First-principles data

Formula; Space group; Theory; Remark; net magnetic moment μ [Bohr magnetons per atom]
Al3CrO6; R3; r2SCAN; the magnetic order is undecided; 0.30
tetragonal IrSn4; No. 142; PBE; -; 0.00
trigonal ordered Cs1.5K1.5As; No. 156; PBE; -; 0.00
CsHgScTe3; Cmcm; r2SCAN; -; 0.00
rhombohedral AlSe; No. 160; r²SCAN+rVV10; -; 0.00
monoclinic Li2ZrO3; C2/c; r2SCAN; -; 0.00
wurtzite-derived N2TiZn; -; PBE; -; 0.00
hexagonal HLuSe; No. 187; r2SCAN; -; 0.00
rhombohedral Ir2Zn3; No. 166; r2SCAN; -; 0.00
MgInPTe; Cc; HSEsol; -; 0.00
orthorhombic CeCo11Os; No. 44; PBE; -; 1.29
trigonal GaIO6Pb; No. 149; r²SCANh; -; 0.00
monoclinic BeLiO4P; No. 9; HSE06; -; 0.00
tetragonal As2BaOs2; No. 139; r²SCAN+rVV10; -; 0.00
La3BeCrS7; P63; r2SCAN; -; 0.00
tetragonal Ba2Na2OTe2; No. 139; HSE06; -; 0.00
tetragonal Cs2F13K2Ti3; No. 123; r²SCAN+U; -; 0.00
monoclinic CdNa4Pt4Sn; No. 5; r2SCAN; -; 0.00
orthorhombic Cr2LiO4; No. 74; r²SCAN+U; -; 0.00
monoclinic I6TcV; No. 11; r²SCAN+rVV10; -; 0.00
RuMoF6; R-3; r²SCAN+rVV10; -; 0.25
RbNiFeF6; F-43m; r2SCAN; -; 0.33
Na2TiTeO6; P21/c; r2SCAN; -; 0.00
orthorhombic F5OTi2; No. 44; r²SCAN+U; -; 0.12
monoclinic FeLi3O4; No. 13; r²SCANh; -; 0.00
Cs5GdS4; Cmc21; PBE; -; 0.70
α-ClCs; -; PBE; -; 0.00
trigonal Cl6CrLiMn; No. 149; r2SCAN; -; 0.00
orthorhombic Fe5PSi2; No. 63; r2SCAN; -; 0.00
orthorhombic Ga4Mg9Y5; No. 38; r2SCAN; -; 0.00
orthorhombic AuClCs2F8; No. 71; r2SCAN; -; 0.00
cubic Ce3Te; No. 221; PBE; -; 0.67